{"formula": "Ra2Ca2Bi2S", "sg": "I4/mmm", "xc": "r2SCAN+rVV10", "mean atomic volume [Å³/atom]": 37}